Computed values

1. MnCoN$_{2}$ (P$\bar{4}$m2), superlattice period 1 + 1: LDA density of states within about 0.4 eV of the Fermi energy 0.816 states/eV per atom
2. Ti$_{2}$Pt$_{3}$ (Cmcm): HSE06 density of states within about 0.4 eV of the Fermi energy 0.427 states/eV per atom
3. CaNiPdGeSi (Pma2), superlattice period 2 + 2: PBEsol density of states within about 0.4 eV of the Fermi energy 0.517 states/eV per atom
4. Hf$_{3}$Zr$_{3}$MnInBi (P$\bar{6}$), superlattice period 1 + 1: WC density of states within about 0.4 eV of the Fermi energy 0.996 states/eV per atom
5. ZrIr2Cu (P4/mmm): MS-PBEl (remark: doubtful: the average over energy may be far from the value at the Fermi level itself, and can even change the other way) density of states within about 0.4 eV of the Fermi energy 0.718 states/eV per atom
6. HfFeIr$_{2}$Co$_{2}$AlGa (Pm), superlattice period 2 + 2: r2SCAN density of states within about 0.4 eV of the Fermi energy 0.208 states/eV per atom, spin polarization P close to the Fermi level 82.32 %, largest local magnetic moment (spin contribution) 3.212 Bohr magnetons
7. Ba$_{4}$ZnCd (P4/mmm), superlattice period 1 + 1: r2SCAN density of states within about 0.4 eV of the Fermi energy 0.940 states/eV per atom
8. LaZrMn$_{4}$ (F$\bar{4}$3m), superlattice period 1 + 1: SOGGA density of states within about 0.4 eV of the Fermi energy 1.201 states/eV per atom, spin polarization P close to the Fermi level 12.54 %, largest local magnetic moment (spin contribution) 1.785 Bohr magnetons, magnetocrystalline anisotropy energy (positive for an easy axis) 0.000 meV atom⁻¹, MAE per unit volume (positive for easy-axis anisotropy) 0.000 MJ/m³, μ$_{orb}$ of the most magnetic element -0.010 Bohr magnetons
9. Ag (elemental silver) (Im$\bar{3}$m): PBEsol+D3 density of states within about 0.4 eV of the Fermi energy 0.270 states/eV per atom
10. PtAuAg$_{2}$ (R3m): LDA density of states within about 0.4 eV of the Fermi energy 0.371 states/eV per atom
11. Fe2CoPt2Ni (P4mm): PBEsol density of states within about 0.4 eV of the Fermi energy 1.019 states/eV per atom, spin polarization P close to the Fermi level -55.79 %, largest local magnetic moment (spin contribution) 2.853 Bohr magnetons
12. bcc gold: PBEsol+D3 density of states within about 0.4 eV of the Fermi energy 0.276 states/eV per atom
13. Zr$_{6}$MnInBi (P$\bar{6}$): revTPSS density of states within about 0.4 eV of the Fermi energy 1.087 states/eV per atom
14. Mo2 Pt1 Ru1 Si2 (Pmc21), superlattice with a 1 + 1 repeat: SOGGA density of states within about 0.4 eV of the Fermi energy 0.738 states/eV per atom
15. CoCu$_{3}$ (I4/mmm): r2SCAN density of states within about 0.4 eV of the Fermi energy 0.428 states/eV per atom, spin polarization P close to the Fermi level -33.75 %, largest local magnetic moment (spin contribution) 1.864 Bohr magnetons
16. Y$_{4}$PdAuPb$_{2}$ (P$\bar{1}$), superlattice period 2 + 2: r2SCAN density of states within about 0.4 eV of the Fermi energy 0.600 states/eV per atom
17. Sr$_{2}$Pt$_{4}$SnGeSi$_{2}$ (P$\bar{4}$m2), superlattice period 1 + 1: HSE06 (remark: doubtful: the cells may differ in a second way, such as a distortion that only some of them made, so their differences needn't come from the stated change) density of states within about 0.4 eV of the Fermi energy 0.357 states/eV per atom
18. NbMoW$_{6}$ (Pmmm), superlattice period 1 + 1: rev-vdW-DF2 density of states within about 0.4 eV of the Fermi energy 0.470 states/eV per atom
19. TaAgCu2 (I4/mmm): v2-sregTM density of states within about 0.4 eV of the Fermi energy 0.395 states/eV per atom
20. MoWSiGe$_{3}$ (Cm), superlattice period 2 + 2: LDA density of states within about 0.4 eV of the Fermi energy 0.229 states/eV per atom
21. Sc$_{3}$Ru$_{2}$Fe (Cmmm): r2SCAN density of states within about 0.4 eV of the Fermi energy 0.630 states/eV per atom, spin polarization P close to the Fermi level -33.07 %, largest local magnetic moment (spin contribution) 2.716 Bohr magnetons
22. MoWV$_{8}$ (P4/n), superlattice period 2 + 2: r2SCAN density of states within about 0.4 eV of the Fermi energy 1.315 states/eV per atom
23. HfTi$_{6}$In (P$\bar{6}$m2): mBEEF density of states within about 0.4 eV of the Fermi energy 1.145 states/eV per atom
24. AgHfZrPd (P4mm): LDA density of states within about 0.4 eV of the Fermi energy 0.540 states/eV per atom